adsorbed SiH3SiH2 on dmap-precovered (1.9 nm⁻²) Ni/Si-terminated NiSi(111), 1.54 nm² cell, dmap: 1-dimethylamino-2-propoxide by r2SCAN+rVV10//rev-vdW-DF2 (remark: the same calculation in rev-vdW-DF2 missed its lab check on clean surfaces; the layer has a lower arrangement that the search missed; the clean surface's cell may differ in width) -> adsorption energy penalty vs. the clean surface (positive = weaker binding) 0.24 eV
Nb(CH3)3Cl2 adsorbed on Si-terminated NbSi2(10-12) precovered with 7.8 Cl per nm², 1.53 nm² cell by rev-vdW-DF2 (remark: this method missed its lab check on clean surfaces; the surface itself rearranges; an adsorbed state may be short-lived; the layer has a lower arrangement that the search missed; it binds differently on the clean surface) -> adsorption energy penalty vs. the clean surface (positive = weaker binding) 1.24 eV
CH3OH adsorbed on Mo(110) precovered with 1.1 PhMe per nm², 1.75 nm² of surface per periodic cell by optB88-vdW//rev-vdW-DF2 (remark: the same calculation in rev-vdW-DF2 missed its lab check on clean surfaces; the clean surface's cell may differ in width) -> adsorption energy penalty vs. the clean surface (positive = weaker binding) 0.08 eV
AlCl3 on Al/Ir-terminated IrAl(110) with 9.8 preadsorbed F atoms/nm², 1.02 nm² of surface per periodic cell by rev-vdW-DF2 (remark: this method missed its lab check on clean surfaces; the surface itself rearranges; the layer rearranges into a lower form than its reference; an adsorbed state may be short-lived; it may split as it lands; the layer has a lower arrangement that the search missed; the search may have missed a lower arrangement of the layer; may include a further rebuilding of the surface; it binds differently on the clean surface) -> adsorption energy penalty vs. the clean surface (positive = weaker binding) -0.22 eV
Cu(P(CH3)3)(acac) adsorbed on Al-terminated θ-CuAl2(001) precovered with 16.4 H per nm², 1.83 nm² cell, acac: acetylacetonate by rev-vdW-DF2 (remark: this method missed its lab check on clean surfaces; the surface itself rearranges; a bond is so stretched that an adsorbate may be little more than its pieces; the layer rearranges into a higher form than its reference, and a lower one may exist; an adsorbed state may be short-lived; it may split as it lands; may include a further rebuilding of the surface; the clean surface was searched harder than the layer) -> adsorption energy penalty vs. the clean surface (positive = weaker binding) 1.67 eV
Si2Cl6 adsorbed on Si-terminated Mo3Si(110) precovered with 5.9 Br per nm², 1.35 nm² cell by rev-vdW-DF2 (remark: this method missed its lab check on clean surfaces; it binds differently on the clean surface) -> adsorption energy penalty vs. the clean surface (positive = weaker binding) 0.25 eV
atomic I adsorbed on Ru(0001) precovered with 1.3 dmpd per nm², 1.59 nm² cell, dmpd: 2,4-dimethylpentadienyl by r2SCAN+rVV10//rev-vdW-DF2 (remark: the same calculation in rev-vdW-DF2 missed its lab check on clean surfaces; the clean surface's cell may differ in width) -> adsorption energy penalty vs. the clean surface (positive = weaker binding) 0.09 eV
AlH(CH3)2 adsorbed on Al-terminated Al3Ta(110) precovered with 17.2 F per nm², 1.4 nm² cell by RPBE//rev-vdW-DF2 (remark: the same calculation in rev-vdW-DF2 missed its lab check on clean surfaces; the surface itself rearranges; an adsorbed state may be short-lived; it may split as it lands; the layer has a lower arrangement that the search missed; may include a further rebuilding of the surface; the layer is metastable; it binds differently on the clean surface) -> adsorption energy penalty vs. the clean surface (positive = weaker binding) 1.20 eV
RhCp(CO)2 adsorbed on Rh(211) precovered with 7.9 NH per nm², 1.78 nm² of surface per periodic cell by RPBE//rev-vdW-DF2 (remark: the same calculation in rev-vdW-DF2 missed its lab check on clean surfaces; an adsorbate's ring lies on the surface, and has nearly left its metal; a bond is so stretched that an adsorbate may be little more than its pieces; it may split as it lands) -> adsorption energy penalty vs. the clean surface (positive = weaker binding) 2.52 eV
SiH2I2 adsorbed on Si-terminated TaSi2(10-12) precovered with 9.2 Cl per nm², 1.53 nm² of surface per periodic cell by optB88-vdW//rev-vdW-DF2 (remark: the same calculation in rev-vdW-DF2 missed its lab check on clean surfaces; the surface itself rearranges; the layer rearranges into a lower form than its reference; it may split as it lands; an adsorbed state may be short-lived; may include a further rebuilding of the surface; the layer is metastable; it binds differently on the clean surface) -> adsorption energy penalty vs. the clean surface (positive = weaker binding) 0.66 eV
RhCl/RhSi(011) (MnP-type, b < a < c setting, Si-terminated) with 3.8 Cl/nm² preadsorbed, 1.58 nm² of surface per periodic cell by r2SCAN+rVV10//rev-vdW-DF2 (remark: the same calculation in rev-vdW-DF2 missed its lab check on clean surfaces; an adsorbed state may be short-lived) -> adsorption energy penalty vs. the clean surface (positive = weaker binding) -0.03 eV
AlCl3 adsorbed on Al-terminated RuAl(100) precovered with 2.5 Me-amd per nm², 1.61 nm² cell, Me-amd: N,N'-dimethylacetamidinate by optB88-vdW//rev-vdW-DF2 (remark: the same calculation in rev-vdW-DF2 missed its lab check on clean surfaces; the layer rearranges into a higher form than its reference, and a lower one may exist; the clean surface's cell may differ in width) -> adsorption energy penalty vs. the clean surface (positive = weaker binding) 0.05 eV
Ir(CH2CHCH2)(CO)3 adsorbed on Ir(111) precovered with 5.6 NH per nm², 1.61 nm² cell by rev-vdW-DF2 (remark: this method missed its lab check on clean surfaces; a bond is so stretched that an adsorbate may be little more than its pieces; a ligand is bound by another atom than usual; the layer rearranges into a higher form than its reference, and a lower one may exist; an adsorbed state may be short-lived; it may split as it lands; the layer has a lower arrangement that the search missed; the search may have missed a lower arrangement of the layer) -> adsorption energy penalty vs. the clean surface (positive = weaker binding) 1.10 eV
Si2Cl6 adsorbed on Si-terminated CoSi2(111) precovered with 3.4 acac per nm², 1.49 nm² cell, acac: acetylacetonate by optB88-vdW//rev-vdW-DF2 (remark: the same calculation in rev-vdW-DF2 missed its lab check on clean surfaces; the surface itself rearranges; the layer rearranges into a lower form than its reference; the layer has a lower arrangement that the search missed; the clean surface's cell may differ in width) -> adsorption energy penalty vs. the clean surface (positive = weaker binding) 0.00 eV
SiH4 on CH3-covered C54 TiSi2(111) (Si-terminated, initially 10.3 CH3/nm²), 1.36 nm² of surface per periodic cell by optB88-vdW//rev-vdW-DF2 (remark: the same calculation in rev-vdW-DF2 missed its lab check on clean surfaces; the surface itself rearranges; a pose with a barely broken bond is lower; an adsorbed state may be short-lived; the layer has a lower arrangement that the search missed; may include a further rebuilding of the surface) -> adsorption energy penalty vs. the clean surface (positive = weaker binding) -0.06 eV
Al(C2H5)3 on Al/Rh-terminated RhAl(110) with 5.9 preadsorbed Cl atoms/nm², 1.01 nm² of surface per periodic cell by optB88-vdW//rev-vdW-DF2 (remark: the same calculation in rev-vdW-DF2 missed its lab check on clean surfaces; the layer rearranges into a higher form than its reference, and a lower one may exist; it may split as it lands; it binds differently on the clean surface) -> adsorption energy penalty vs. the clean surface (positive = weaker binding) 0.52 eV
AlH(CH3)2 on Al/Sc-terminated Al3Sc(111) with 8.6 preadsorbed Cl atoms/nm², 1.16 nm² of surface per periodic cell by r2SCAN+rVV10//rev-vdW-DF2 (remark: the same calculation in rev-vdW-DF2 missed its lab check on clean surfaces; an adsorbed state may be short-lived; it binds differently on the clean surface) -> adsorption energy penalty vs. the clean surface (positive = weaker binding) 0.39 eV
SiH2I2 adsorbate on the Co/Si-terminated CoSi(100) surface carrying 1.9 C2H5C5H4 per nm², 1.56 nm² of surface per periodic cell by rev-vdW-DF2 (remark: this method missed its lab check on clean surfaces; it may split as it lands; an adsorbate has partly split; an adsorbed state may be short-lived; the clean surface's cell may differ in width) -> adsorption energy penalty vs. the clean surface (positive = weaker binding) 0.14 eV
Co(tmeda) adsorbed on Al/Co-terminated CoAl(110) precovered with 5.5 AlCl per nm², 0.91 nm² cell, tmeda: tetramethylethylenediamine by RPBE//rev-vdW-DF2 (remark: the same calculation in rev-vdW-DF2 missed its lab check on clean surfaces; an adsorbed state may be short-lived; may include the slab's own magnetism; it binds differently on the clean surface) -> adsorption energy penalty vs. the clean surface (positive = weaker binding) 0.98 eV
Ru/Si-terminated CsCl-type RuSi(110) precovered with 8.2 Cl per nm², with HCl adsorbed, 0.97 nm² of surface per periodic cell by rev-vdW-DF2 (remark: this method missed its lab check on clean surfaces; the surface itself rearranges; the layer has a lower arrangement that the search missed; the search may have missed a lower arrangement of the layer; it binds differently on the clean surface) -> adsorption energy penalty vs. the clean surface (positive = weaker binding) 0.02 eV
WBr5 adsorbed on Si-terminated tetragonal WSi2(112) precovered with 5.6 Br per nm², 1.24 nm² cell by rev-vdW-DF2 (remark: this method missed its lab check on clean surfaces; the surface itself rearranges; the layer rearranges into a higher form than its reference, and a lower one may exist; the layer has a lower arrangement that the search missed; it binds differently on the clean surface) -> adsorption energy penalty vs. the clean surface (positive = weaker binding) 2.97 eV